Computed values

## amorphous GaZnO_x (Ga/Zn = 2/1), Zn atom (bonded to 4 O; 3.36 Å from the defect) at interstitial H (charge -1; as H on metal; nearest metals Ga at 1.6 Å, Zn at 1.8 Å, Ga at 3.0 Å, Ga at 3.1 Å and Ga at 3.2 Å)
r2SCAN meta-GGA results
remark: such values missed their lab check; a learned potential made the glass; usually not the lowest form at this charge; includes a lasting rearrangement of the glass
quadrupole coupling C_Q of ⁶⁷Zn: 19.3 MHz
field-gradient asymmetry η: 0.39

## amorphous GaZnO_x (Ga/Zn = 1/5), Zn atom (bonded to 4 O; 3.28 Å from the defect) at an O vacancy with one H 2.6 Å away (charge -1; as H on metal; the missing O was bonded to 1 Ga and 2 Zn; the metals nearest to the vacant site are Zn at 1.4 Å, Zn at 1.5 Å, Zn at 1.8 Å, Ga at 2.5 Å and Zn at 2.9 Å)
r2SCAN meta-GGA results
remark: such values missed their lab check; a learned potential made the glass; it may ionize in a larger cell; metals trap two of the electrons, and in HSE06 such forms are almost never as stable as charge +1
quadrupole coupling C_Q of ⁶⁷Zn: 12.1 MHz
field-gradient asymmetry η: 0.41

## amorphous InZnO_x (In/Zn = 1/5), Zn atom (bonded to 5 O; to 4 O without the defect; 3.92 Å from the defect) at an O vacancy (charge 0; the missing O was bonded to 4 Zn; nearest metals Zn at 1.6 Å, Zn at 1.8 Å, Zn at 1.8 Å, Zn at 2.2 Å and Zn at 2.7 Å)
r2SCAN meta-GGA results
remark: such values missed their lab check; a learned potential made the glass; it may ionize in a larger cell
quadrupole coupling C_Q of ⁶⁷Zn: 26.5 MHz
field-gradient asymmetry η: 0.53

## amorphous GaZnO_x (Ga/Zn = 1/1), Zn atom (bonded to 4 O at 1.95 to 2.03 Å), defect-free quenched configuration #7
HSE06 on r2SCAN geometries results
remark: such values missed their lab check; a learned potential made the glass
quadrupole coupling C_Q of ⁶⁷Zn: 9.9 MHz

## amorphous In-Zn oxide (In:Zn = 1:1), Zn atom (bonded to 4 O at 1.99 to 2.01 Å), defect-free, quenched sample 7
HSE06 on r2SCAN geometries results
remark: such values missed their lab check; a learned potential made the glass
quadrupole coupling C_Q of ⁶⁷Zn: 10.6 MHz

## a-In–Ga–Zn–O with cation ratio In:Ga:Zn = 1:1:2, Zn atom (with a share of the trapped electrons; neighbours O at 1.90, 2.02 and 2.09 Å; nearest metal Ga at 2.46 Å; 1.81 Å from the defect) at an O vacancy with one H 2.1 Å away (charge -1; as H on metal; the missing O was bonded to 1 Ga and 3 Zn; the metals nearest to the vacant site are Ga at 1.5 Å, Zn at 1.7 Å, Zn at 1.8 Å, Zn at 2.0 Å and Zn at 3.3 Å)
r2SCAN meta-GGA results
remark: such values missed their lab check; a learned potential made the glass; it may ionize in a larger cell; metals trap two of the electrons, and in HSE06 such forms are almost never as stable as charge +1; the sign means little, as η is near 1
quadrupole coupling C_Q of ⁶⁷Zn: -21.2 MHz
field-gradient asymmetry η: 0.92

## amorphous GaZnO_x (Ga/Zn = 1/2), Zn atom (bonded to 4 O at 1.93 to 2.13 Å), defect-free quenched configuration #4
r2SCAN meta-GGA results
remark: such values missed their lab check; a learned potential made the glass
quadrupole coupling C_Q of ⁶⁷Zn: 16.8 MHz
field-gradient asymmetry η: 0.67

## amorphous InZnO_x (In/Zn = 1/2), Zn atom (bonded to 4 O; 3.21 Å from the defect) at interstitial H (charge -1; as H on metal; nearest metals Zn at 1.6 Å, Zn at 1.7 Å, Zn at 3.2 Å, Zn at 3.2 Å and Zn at 3.2 Å)
HSE06 on r2SCAN geometries results
remark: such values missed their lab check; a learned potential made the glass; usually not the lowest form at this charge
quadrupole coupling C_Q of ⁶⁷Zn: 18.1 MHz

## a-In–Ga–Zn–O with cation ratio In:Ga:Zn = 2:1:2, Zn atom (bonded to 5 O; 3.06 Å from the defect) at interstitial H (charge -1; as H on metal; nearest metals Ga at 1.6 Å, Ga at 1.9 Å, Zn at 3.1 Å, In at 3.1 Å and Ga at 3.4 Å)
HSE06 on r2SCAN geometries results
remark: such values missed their lab check; a learned potential made the glass; usually not the lowest form at this charge; includes a lasting rearrangement of the glass
quadrupole coupling C_Q of ⁶⁷Zn: -28.7 MHz

## a-In–Ga–Zn–O with cation ratio In:Ga:Zn = 1:1:4, Zn atom (bonded to 4 O; 3.40 Å from the defect) at interstitial H (charge -1; as a hydroxyl; nearest metals Ga at 2.5 Å, Zn at 2.6 Å, Zn at 2.6 Å, Zn at 2.9 Å and Ga at 2.9 Å)
r2SCAN meta-GGA results
remark: such values missed their lab check; a learned potential made the glass; it may ionize in a larger cell; metals trap two of the electrons, and in HSE06 such forms are almost never as stable as charge +1
quadrupole coupling C_Q of ⁶⁷Zn: -13.5 MHz
field-gradient asymmetry η: 0.84

## amorphous InZnO_x (In/Zn = 2/1), Zn atom (bonded to 4 O; 3.85 Å from the defect) at interstitial H (charge -1; as a hydroxyl; nearest metals Zn at 2.5 Å, In at 2.5 Å, Zn at 2.5 Å, In at 2.9 Å and Zn at 3.1 Å)
LAK on r2SCAN geometries results
remark: such values missed their lab check; a learned potential made the glass; it may ionize in a larger cell; metals trap two of the electrons, and in HSE06 such forms are almost never as stable as charge +1
quadrupole coupling C_Q of ⁶⁷Zn: 35.6 MHz

## a-In–Ga–Zn–O with cation ratio In:Ga:Zn = 3:1:1, Zn atom (bonded to 4 O at 1.87 to 1.98 Å), defect-free quenched configuration #8
r2SCAN meta-GGA results
remark: such values missed their lab check; a learned potential made the glass
quadrupole coupling C_Q of ⁶⁷Zn: -14.7 MHz
field-gradient asymmetry η: 0.50

## a-In–Ga–Zn–O with cation ratio In:Ga:Zn = 1:4:1, Zn atom (bonded to 5 O; 3.35 Å from the defect) at interstitial H (charge -1; as H on metal; nearest metals Ga at 1.6 Å, Ga at 1.6 Å, Ga at 2.5 Å, Ga at 3.1 Å and Ga at 3.3 Å)
HSE06 on r2SCAN geometries results
remark: such values missed their lab check; a learned potential made the glass; usually not the lowest form at this charge; includes a lasting rearrangement of the glass; the sign means little, as η is near 1
quadrupole coupling C_Q of ⁶⁷Zn: -14.3 MHz

## a-In–Ga–Zn–O with cation ratio In:Ga:Zn = 1:3:6, Zn atom (with a share of the trapped electrons; neighbours O at 2.01, 2.16 and 2.20 Å; nearest metal Zn at 2.39 Å; 2.74 Å from the defect) at interstitial H (charge -1; as a hydroxyl; nearest metals Zn at 2.3 Å, Zn at 2.5 Å, Ga at 2.6 Å, Ga at 2.6 Å and Zn at 2.7 Å)
r2SCAN meta-GGA results
remark: such values missed their lab check; a learned potential made the glass; it may ionize in a larger cell; metals trap two of the electrons, and in HSE06 such forms are almost never as stable as charge +1
quadrupole coupling C_Q of ⁶⁷Zn: 25.0 MHz
field-gradient asymmetry η: 0.76

## amorphous form of InGaZnO4, Zn atom (bonded to 4 O; 3.91 Å from the defect) at an O vacancy with one H 3.5 Å away (charge -1; as H on metal; the missing O was bonded to 3 In and 1 Ga; the metals nearest to the vacant site are In at 1.6 Å, In at 1.8 Å, In at 2.2 Å, Zn at 3.5 Å and Ga at 3.6 Å)
HSE06 on r2SCAN geometries results
remark: such values missed their lab check; a learned potential made the glass; metals trap two of the electrons, and in HSE06 such forms are almost never as stable as charge +1
quadrupole coupling C_Q of ⁶⁷Zn: 35.2 MHz

## amorphous In-Ga-Zn oxide (In:Ga:Zn = 2:1:3), Zn atom (bonded to 4 O at 1.91 to 2.17 Å), defect-free, quenched sample 5
HSE06 on r2SCAN geometries results
remark: such values missed their lab check; a learned potential made the glass
quadrupole coupling C_Q of ⁶⁷Zn: -28.5 MHz